{"compound": "diamond cubic Si", "system": "Pt_Si–Hᵢ pair, charge -1, C1 but nearly Cs symmetry, local vibrational mode: the highest of 3, mainly a stretch of Pt-H", "method": "HSE06 at r2SCAN's lattice", "remark": "the ground state's spin is unsure", "harmonic wavenumber (64-site cell, one k-point) [cm-1]": 2011}
{"compound": "the transition state in the aqueous cleavage of the Sn-O bond of Sn(OH)3-OSn(OH)3 (a cluster model of SnO2) by OH⁻", "system": "1 further explicit water, etchant at 1 mol/L, hydrolysis; at this point: Sn-O breaks", "method": "ωB97M-V/SMD//B3LYP-D4", "Sn-O Wiberg bond order (bond to the leaving group)": 0.04, "intrinsic atomic orbital charge on the central Sn [e]": 1.99, "intrinsic atomic orbital charge on the leaving O [e]": -0.92}